Computed values

1. 6L WS2 stack with AbA BcB AbA CaC AbA BcB stacking, stacking written from the bottom layer up, anion sites capitalized: HSE06 on r²SCAN+rVV10 geometries (remark: not checked against measurements) ΔV (electrostatic potential averaged over atomic sites, layer 2 − layer 1, counted from the bottom) -40.9 mV, ΔV (electrostatic potential averaged over atomic sites, layer 3 − layer 2, counted from the bottom) 49.1 mV, ΔV (electrostatic potential averaged over atomic sites, layer 4 − layer 3, counted from the bottom) 49.2 mV, ΔV (electrostatic potential averaged over atomic sites, layer 5 − layer 4, counted from the bottom) -49.3 mV, ΔV (electrostatic potential averaged over atomic sites, layer 6 − layer 5, counted from the bottom) -54.3 mV
2. a 6-layer stack of BN in Ab Bc Ab Bc Ca Ab stacking, sites lettered from the bottom, anions in capitals: optB86b-vdW (remark: not checked against measurements) ΔV (electrostatic potential averaged over atomic sites, layer 2 − layer 1, counted from the bottom) 157.0 mV, ΔV (electrostatic potential averaged over atomic sites, layer 3 − layer 2, counted from the bottom) -133.2 mV, ΔV (electrostatic potential averaged over atomic sites, layer 4 − layer 3, counted from the bottom) 140.7 mV, ΔV (electrostatic potential averaged over atomic sites, layer 5 − layer 4, counted from the bottom) 144.8 mV, ΔV (electrostatic potential averaged over atomic sites, layer 6 − layer 5, counted from the bottom) 117.8 mV
3. AbbA–BccB–CbbC–BccB-stacked 4L GaS, stacking written from the bottom layer up, anion sites capitalized: optB86b-vdW (remark: not checked against measurements) ΔV (electrostatic potential averaged over atomic sites, layer 2 − layer 1, counted from the bottom) -8.8 mV, ΔV (electrostatic potential averaged over atomic sites, layer 3 − layer 2, counted from the bottom) -0.5 mV, ΔV (electrostatic potential averaged over atomic sites, layer 4 − layer 3, counted from the bottom) -7.1 mV
4. AbA–BcB–CaC–BcB–AbA-stacked 5-layer MoSe2 slab, stacking written from the bottom layer up, anion sites capitalized: optB86b-vdW (remark: not checked against measurements) ΔV (electrostatic potential averaged over atomic sites, layer 2 − layer 1, counted from the bottom) -42.0 mV, ΔV (electrostatic potential averaged over atomic sites, layer 3 − layer 2, counted from the bottom) -49.7 mV, ΔV (electrostatic potential averaged over atomic sites, layer 4 − layer 3, counted from the bottom) 49.7 mV, ΔV (electrostatic potential averaged over atomic sites, layer 5 − layer 4, counted from the bottom) 42.0 mV
5. 6-layer WSe2 with AbA BcB AbA BcB CaC BcB stacking, stacking written from the bottom layer up, anion sites capitalized: HSE06 on r²SCAN+rVV10 geometries (remark: not checked against measurements) ΔV (electrostatic potential averaged over atomic sites, layer 2 − layer 1, counted from the bottom) -36.1 mV, ΔV (electrostatic potential averaged over atomic sites, layer 3 − layer 2, counted from the bottom) 44.8 mV, ΔV (electrostatic potential averaged over atomic sites, layer 4 − layer 3, counted from the bottom) -45.6 mV, ΔV (electrostatic potential averaged over atomic sites, layer 5 − layer 4, counted from the bottom) -45.5 mV, ΔV (electrostatic potential averaged over atomic sites, layer 6 − layer 5, counted from the bottom) 36.1 mV